Calculated properties

Crystal & Space group & System & Theory & Remark & Surface energy γ [J/m2] \\
\hline
Rb2HgO2 & I4/mmm & (110) surface, 5.8 Å film & HSE12s+SOC & doubtful: it includes the strain energy of another functional's geometry & 0.15 \\
NaIrS$_{2}$ & P-3m1 & (10-10) face, 6.3 Å thick & vdW-DF3-opt2 & - & 0.98 \\
V$_{2}$IrC & R3m & (11-20) face, 4.2 Å thick & HSEsol & doubtful: it includes the strain energy of another functional's geometry & 3.58 \\
Au$_{2}$Cu & I4/mmm & (001) face, 11.4 Å thick & SevenNet-0 (machine-learned potential) & - & 0.71 \\